Computed values

compound & space group & case & method & remark & result \\
\hline
tetragonal TaNbAgNi & P4mm & - & OFR2 & - & density of states within about 0.2 eV of the Fermi level 0.804 states/eV per atom; mean Fermi velocity 2.677 10⁵ m/s \\
orthorhombic ordered In$_{0.5}$Al$_{0.5}$BSb$_{2}$ & Pmm2 & - & HLE17 & - & density of states within about 0.2 eV of the Fermi level 0.033 states/eV per atom \\
hexagonal Mg$_{2}$LaZn$_{3}$ & P6/mmm & - & DFT-LDA & - & density of states within about 0.2 eV of the Fermi level 0.436 states/eV per atom \\
orthorhombic CuGe$_{2}$P$_{3}$ & Imm2 & using the CuGe$_{2}$As$_{3}$ cell parameters & DFT (r2SCAN) & - & density of states within about 0.2 eV of the Fermi level 0.087 states/eV per atom \\
MnPtCu2 & I4/mmm & +3% uniaxial strain along [110] & DFT (r2SCAN) & - & density of states within about 0.2 eV of the Fermi level 0.339 states/eV per atom; mean Fermi velocity 7.170 10⁵ m/s; spin polarisation near the Fermi level -26.43 %; largest spin moment on one atom 4.093 μB; energy relative to the unstrained cell 5.923 meV/atom; uniaxial stress, positive in tension 4.479 GPa \\
HfZr2S2Se2Te2 & Cm & - & rVV10 & - & density of states within about 0.2 eV of the Fermi level 0.172 states/eV per atom \\
tetragonal V$_{2}$Sn & I4/mmm & biaxial ε$_{∥}$ = +1%, (100) plane & DFT (r2SCAN) & - & density of states within about 0.2 eV of the Fermi level 0.631 states/eV per atom; mean Fermi velocity 3.386 10⁵ m/s; energy relative to the unstrained cell 2.175 meV/atom; mean in-plane stress, positive in tension 2.265 GPa \\
orthorhombic V$_{5}$Ge & Cmmm & under 15 GPa & mBEEF & - & density of states within about 0.2 eV of the Fermi level 0.817 states/eV per atom \\
cubic Pt$_{6}$AgSb & Fm$\bar{3}$m & - & DFT-LDA & - & density of states within about 0.2 eV of the Fermi level 0.734 states/eV per atom \\
rhombohedral W$_{3}$N$_{2}$ & R$\bar{3}$m & - & MS-PBEl & - & density of states within about 0.2 eV of the Fermi level 0.477 states/eV per atom \\
cubic TiAgZn$_{2}$ & Fm$\bar{3}$m & - & r²SCAN+SOC & - & density of states within about 0.2 eV of the Fermi level 0.588 states/eV per atom; mean Fermi velocity 3.553 10⁵ m/s \\
hexagonal SrIr$_{3}$Ga$_{2}$ & P6/mmm & - & rev-vdW-DF2 & doubtful & density of states within about 0.2 eV of the Fermi level 0.530 states/eV per atom \\